Simulation summary

Crystal & Space group & Theory & Average electron effective mass [mₑ] \\
\hline
Rb3TaSe2Po2 & Fmm2 & r2SCAN meta-GGA & 0.95 \\